In the lab, VMoO5 (P4/n) shows an optical gap of 0.9 eV (direct allowed plot, lower of two edges, photoacoustic spectroscopy). Calculations on VMoO5 (P4/n) with HISS yield a calculated band gap of 3.63 eV.
With PBEsol, we obtain for hexagonal LuAuO2 (P63/mmc, No. 194) a calculated band gap of 2.38 eV.